Computed values

hybrid DFT (HSE06) run on K₂OsO₂Br₂Cl₂ (Fmmm) finished: calculated energy band gap = 3.28 eV
rVV10 run on gamma-H₄NBr, +1.5% uniaxial deformation along [100], cell otherwise fixed finished: calculated energy band gap = 3.91 eV